At the PET-OMat-S (machine-learned potential) level, rhombohedral ScGaN2 in No. 166 shows a formation energy per atom of -0.98 eV/atom.